compound  symmetry  case  theory  remark  result
tetragonal La5Cd2Sn  I4/mcm  -  PBEsol  -  mean atomic volume 30.3 Å³/atom
SnZnSe2  -  sheet  HSE06@PBE  doubtful  electron affinity χ 3.75 eV